r²SCAN run on CoUGe (space group No. 62) finished: average Bader charge of U = 1.36 e, average Bader charge of Co = -0.50 e, average Bader charge of Ge = -0.86 e
r²SCAN run on Tl2SrMgF6 (space group C2/m) finished: energy above hull (E_hull) = 45 meV per atom, E_coh = 4.44 eV per atom, theoretical density = 6.38 g/cm^3, SOC-corrected formation energy = -3.105 eV per atom